Calculated properties

Calculations on tetragonal ordered InAs0.25Sb0.75 (space group I-42m) with r2SCAN meta-GGA yield an energy of formation of -0.27 eV/atom.